First-principles data

Task: estimate the RPBE+D3(BJ) result for an ultrathin sheet of BiSbTe3 (space group P2_1/m, #11) (thickness of 2 layers).
Answer: electron affinity 4.26 eV

Q: What does DFT-HSE06 give for a sheet of Ga3Te2Se?
A: The electron affinity is 3.17 eV.

Task: estimate the r²SCAN+D3(BJ) result for a slab model of the (11-20) surface of ordered Hg0.5Cd0.5Se (thickness ≈ 9 Å, S substituted for the outermost Se).
Answer: electron affinity 4.54 eV

Q: What does DFT-PBE give for the (010) surface of Cd2ZnSSe2 (space group Cm) (4.2 Å film)?
A: The electron affinity is 3.77 eV.

Q: What does DFT (LDA) give for the (10-11) surface of ordered Ge0.75Si0.25 (space group R-3m, #166) (6.8 Å thick hydrogen-passivated film)?
A: The electron affinity is 3.68 eV.

Q: What does DFT-PBEsol give for the (11-20) surface of 2H-gallium arsenide (d_slab = 8.0 Å)?
A: The electron affinity is 3.85 eV.
In experiments on GaAs (F-43m), the electron affinity is 4.07 eV (300 K).

Q: What does DFT-PBE give for the (0 1 0) surface of alpha-PbO2-type germanium dioxide (d_slab = 5.4 Å)?
A: The electron affinity is 6.18 eV.

Task: estimate the r²SCAN+D3(BJ) result for an ultrathin sheet of AsSbSe2Te (space group R3m, #160) (thickness of 3 layers) (remark: doubtful).
Answer: electron affinity 4.90 eV